crystal  method  remark  result
a single Sn adatom at a B step (with a triangular microfacet) of Zn(0001)  transition-state theory on r2SCAN+rVV10  this method missed its lab check on barriers; the prefactor is assumed, and may be tenfold off  rate per path of descending the step by exchange (25 °C) 1.3e+07 s⁻¹; rate per path of descending the step by exchange (100 °C) 1.4e+08 s⁻¹; rate per path of descending the step by exchange (250 °C) 1.9e+09 s⁻¹; rate per path of descending the step by exchange (400 °C) 8.4e+09 s⁻¹
Cu/Mg(0001) (single adatom, B step, triangular microfacet)  transition-state theory on RPBE with r2SCAN+rVV10's prefactor  the same calculation in r2SCAN+rVV10 missed its lab check on barriers; the adatom is metastable, as it's lower once it enters or rearranges the surface; the prefactor is assumed, and may be tenfold off; only a scale, as the barrier is under 3 kT  rate per path of descending the step by exchange (25 °C) 9.6e+11 s⁻¹; rate per path of descending the step by exchange (100 °C) 1.1e+12 s⁻¹; rate per path of descending the step by exchange (250 °C) 1.3e+12 s⁻¹; rate per path of descending the step by exchange (400 °C) 1.5e+12 s⁻¹
Ag/Al(111) (single adatom, B step, triangular microfacet)  transition-state theory on RPBE with r2SCAN+rVV10's prefactor  the same calculation in r2SCAN+rVV10 missed its lab check on barriers; the prefactor is assumed, and may be tenfold off; only a scale, as the barrier is under 3 kT  rate per path of descending the step by exchange (250 °C) 9.6e+10 s⁻¹; rate per path of descending the step by exchange (400 °C) 1.8e+11 s⁻¹
single Bi atom adsorbed at an A-type, square-microfaceted step of Hf(0001)  transition-state theory on r2SCAN+rVV10 with PBEsol's prefactor  this method missed its lab check on barriers; the program warned about an electronic state; the slab's magnetism may be an artefact; the prefactor is assumed, and may be tenfold off  rate per path of descending the step by exchange (25 °C) 440 s⁻¹; rate per path of descending the step by exchange (100 °C) 33000 s⁻¹; rate per path of descending the step by exchange (250 °C) 4.6e+06 s⁻¹; rate per path of descending the step by exchange (400 °C) 7e+07 s⁻¹
a single Mg adatom at an A step (with a square microfacet) of Rh(111)  transition-state theory on r2SCAN+rVV10 with PBEsol's prefactor  this method missed its lab check on barriers; the slab's magnetism may be an artefact; the prefactor is assumed, and may be tenfold off  rate per path of descending the step by exchange (25 °C) 0.00072 s⁻¹; rate per path of descending the step by exchange (100 °C) 0.96 s⁻¹; rate per path of descending the step by exchange (250 °C) 3500 s⁻¹; rate per path of descending the step by exchange (400 °C) 330000 s⁻¹
Bi/Pd(111) (single adatom, B step, triangular microfacet)  transition-state theory on RPBE with PBEsol's prefactor  the same calculation in r2SCAN+rVV10 missed its lab check on barriers; the slab's magnetism may be an artefact; the prefactor is assumed, and may be tenfold off  rate per path of descending the step by exchange (25 °C) 5.1e+09 s⁻¹; rate per path of descending the step by exchange (100 °C) 1.6e+10 s⁻¹; rate per path of descending the step by exchange (250 °C) 5.9e+10 s⁻¹
single Cr atom adsorbed at an A-type, square-microfaceted step of Ir(111)  transition-state theory on r2SCAN+rVV10  this method missed its lab check on barriers; the prefactor is assumed, and may be tenfold off  rate per path of descending the step by exchange (25 °C) 0.00035 s⁻¹; rate per path of descending the step by exchange (100 °C) 0.53 s⁻¹; rate per path of descending the step by exchange (250 °C) 2300 s⁻¹; rate per path of descending the step by exchange (400 °C) 230000 s⁻¹